compound; symmetry; case; method; electron affinity [eV]; experiment
cubic Rb2TiF6; Fm-3m, no. 225; (110) slab, terminated by 2 F over Rb2TiF2, from the bulk band edges; HSE; 3.02; -
barium oxide BaO; P63/mmc, no. 194; (11-20) slab, terminated by BaO over BaO, from the bulk band edges; HSE; -0.08; BaO (Fm-3m): electron affinity 1.3 eV
BaNi2(AsO4)2; R-3, no. 148; (01-15) slab, terminated by O over O, from the bulk band edges; r²SCAN+U; 3.88; -
USb2O6; C2/m, no. 12; (11-1) slab, terminated by 2 O over O, from the bulk band edges; HSE; 3.99; -